Ga₂Si₃O₉ [P1̄]
functional: r2SCAN meta-GGA
bulk modulus B: 256 GPa

stillwellite-type BaBPO₅
functional: r2SCAN meta-GGA
bulk modulus B: 90 GPa

AcHfN₂ [R3̄m]
functional: r2SCAN meta-GGA
bulk modulus B: 179 GPa

Fe₃CuAl₄ [P4/mmm]
functional: r2SCAN meta-GGA
bulk modulus B: 137 GPa

CaSc₂Te₄ [P2/m]
functional: r2SCAN+rVV10
bulk modulus B: 40 GPa

Ba2PdH4 [P21/c]
functional: r2SCAN+rVV10
bulk modulus B: 37 GPa

SrRu₃O₆ [C2/m]
functional: r2SCAN meta-GGA
bulk modulus B: 103 GPa

BeCN₂ [P2₁/c]
functional: r2SCAN meta-GGA
bulk modulus B: 192 GPa

La₂WO₆ [P2₁2₁2₁]
functional: r2SCAN meta-GGA
bulk modulus B: 113 GPa

Au₂InGaAlSn [P4̄m2]
functional: r2SCAN meta-GGA
bulk modulus B: 83 GPa

CaZnWO₅ [C2/m]
functional: r2SCAN meta-GGA
bulk modulus B: 48 GPa

ordered W₀.₇₅Mo₀.₂₅Se₂ [P6̄m2]
functional: r2SCAN+rVV10
bulk modulus B: 52 GPa

SrCa₃SiTe₂ [C2]
functional: r2SCAN+rVV10
bulk modulus B: 38 GPa

Lu₂Co₂Ga [Immm]
functional: DFT (PBEsol)
bulk modulus B: 118 GPa

BaPtGaO [P4/nmm]
functional: r2SCAN meta-GGA
bulk modulus B: 101 GPa

KTmZrSe₄ [Pnma]
functional: r2SCAN+rVV10
bulk modulus B: 51 GPa